DFT results

chalcopyrite ZnSnP2 [I-42d]
functional: HSE06
computed widest gap near the Fermi level: 1.758 eV
computed gap between filled and empty levels: 1.758 eV
measured: band gap = 1.6 eV (chalcopyrite, direct, approximate value)

MgCd5Te6 [P-4m2], neutral Cd interstitial, 24-atom cell
functional: LDA
computed gap between filled and empty levels: 0.000 eV

NbMnCoGa, (110) thin film, about 10 Å thick, with Rh for the outermost Co
functional: optB86b-vdW
density of states within about 0.2 eV of the Fermi level: 0.695 states/eV per atom
spin polarisation near the Fermi level: -31.26 %
largest spin moment on one atom: 2.192 μB

LiNbO3-type MgTiO3 [R3c]
functional: LDA
electron effective mass: 1.84 electron masses

Pb5S3Te2 [No. 166], (010)-oriented surface, 6.5 Å film
functional: HISS
electron affinity: 4.32 eV

La2IrAg [R-3m], (11-20) surface, 8.4 Å film
functional: r²SCAN
density of states within about 0.2 eV of the Fermi level: 0.532 states/eV per atom

Cu2Sn [No. 129], In dopant on a Sn site, 1 in 8
functional: SG4
remark: doubtful: it includes the strain energy of another functional's geometry
substitution energy: 0.31 eV

TbTlSe2 [No. 166]
functional: TM
density of states within about 0.2 eV of the Fermi level: 1.514 states/eV per atom
mean Fermi velocity: 0.499 10⁵ m/s
spin polarisation near the Fermi level: -97.44 %
largest spin moment on one atom: 5.721 μB

ZrCuSi2 [No. 129], (100)-oriented surface, 7.4 Å film
functional: rev-vdW-DF2
work function: 4.54 eV

Rb2Mg3GeP4 [No. 21], C dopant on a P site, 1 in 16
functional: vdW-DF2
net spin moment of the cell: 1 μB
largest spin moment on one atom: 0.690 μB

Nb5Ru [No. 65]
functional: PBEsol
volume: 16.7 Å³ per atom

Nb2Mo3S7Se3, neutral S monovacancy (site 6 of 7) in a sheet, 30-atom cell, from the pure elements
functional: r²SCAN+D3(BJ)
formation energy: 3.18 eV